Calculations on AcSeCl (Pnma, #62) with HSE06 yield a calculated VBM–CBM gap of 2.50 eV.

Calculations on Mg4Ir2InSi (P-6m2) with r2SCAN yield an interband contribution to ε2 at 0.5 eV of 20, an interband contribution to ε2 at 0.75 eV of 18, an interband contribution to ε2 at 1 eV of 22, an interband contribution to ε2 at 1.25 eV of 13, an interband contribution to ε2 at 1.5 eV of 14 and an interband contribution to ε2 at 2 eV of 15.

With r2SCAN, we obtain for Fr₂TaF₇ (C2/c, #15) an E_above_hull of 0.0 meV per atom, a mass density of 6.37 g/cm^3 and an energy of formation including the spin-orbit interaction of -3.409 eV per atom.

With r2SCAN, we obtain for ordered Ta₀.₅Nb₀.₅P (Imm2, #44) a bulk modulus of 205 GPa.

With r2SCAN, we obtain for Mo₅Al₂₂ (Fdd2, #43) an average volume per atom of 15.2 Å³/atom.

With r²SCAN+rVV10, we obtain for Tl₃PaV₂Se₆ (C2/m, #12) a ⟨q_Bader⟩(Tl) of 0.55 e, a ⟨q_Bader⟩(Pa) of 2.11 e, a ⟨q_Bader⟩(V) of 1.25 e and a ⟨q_Bader⟩(Se) of -1.04 e.

With r2SCAN, we obtain for La₂MgZrO (P4/mmm, #123) a mean Bader basin volume V_Bader of La of 28.4 Å³, a mean Bader basin volume V_Bader of Mg of 21.3 Å³, a mean Bader basin volume V_Bader of Zr of 31.9 Å³ and a mean Bader basin volume V_Bader of O of 12.3 Å³.

With r2SCAN, we obtain for SrPdCuSbAs (P4/nmm) an average volume per atom of 21.3 Å³/atom.

With r2SCAN, we obtain for BaMg5Sn2 (Immm) an interband contribution to ε2 at 0.5 eV of 21, an interband contribution to ε2 at 0.75 eV of 24, an interband contribution to ε2 at 1 eV of 28, an interband contribution to ε2 at 1.25 eV of 23, an interband contribution to ε2 at 1.5 eV of 27 and an interband contribution to ε2 at 2 eV of 30.

Calculations on ScPtP (P6̄2m, #189) with r2SCAN yield a bare intraband plasma frequency ħω_p of 1.56 eV, a minimum unscreened plasma energy over polarizations of 1.35 eV, a position of the lowest plasmon resonance of 18.11 eV, a percentage of solar radiation absorbed by an opaque slab of 51 %, a daylight transmission at 10 nm thickness of 24 % and a spectral width of the hyperbolic regime of 0.00 eV.

With r2SCAN, we obtain for Mg₂PdAl₃ (P6₃/mmc, #194) (remark: metallic, and in good metals electrons carry most of the heat) a Pugh's ductility index (B/G) of 1.75, a P-wave velocity VP of 6.51 km/s, a vt of 3.71 km/s, a vm of 4.12 km/s, a TD of 477 K and a minimum lattice thermal conductivity of 1.2 W/(m K).

Calculations on WMo3Se4S4 (P3m1) with r²SCAN+rVV10 shifted to the HSE06 gap yield a n(0) of 3.55, an electronic part of the relative permittivity (εel) of 12.6, an optical constant n at 589 nm of 4.42, a long-wavelength refractive-index anisotropy of 0.776, a Δn(589 nm) of 1.523 and a direct optical absorption onset E_onset at 1 μm⁻¹ of 1.79 eV.